Calculated properties

MgCdZn3Te5 [Imm2] by GGA-PBEsol -> lowest optical phonon at the zone centre (negative if imaginary) 30.22 cm⁻¹